Calculated properties

We ran ωB97X-D3(BJ) on the gas-phase formation of TaClI4 and SiCl3I from TaI5 and SiCl4 via ligand exchange and found that its reacting Ta-I bond length in reactant 1 is 2.61 angstrom, its MBO(Ta–I) for the reacting bond in the first reactant is 1.26, its atomic charge of Ta in the first reactant from Hirshfeld population analysis is 0.34 e, its second reactant's reacting Si–Cl bond length is 2.02 angstrom, its second-reactant Mayer bond order for the Si–Cl bond that undergoes reaction is 1.25 and its silicon partial charge in reactant 2 (Hirshfeld scheme) is 0.34 e.